Computed values

ωB97M-V//ωB97X-D3(BJ) run on gaseous SeH(NEt2), name: (diethylamido)hydridoselenium (remark: the ion is at best metastable) finished: change in the cation's energy on relaxing from the neutral's geometry = -1.30 eV
ωB97M-V//ωB97X-D3(BJ) run on gaseous SbCl2(OSiMe3), name: dichloro(trimethylsiloxo)antimony finished: change in the cation's energy on relaxing from the neutral's geometry = -0.93 eV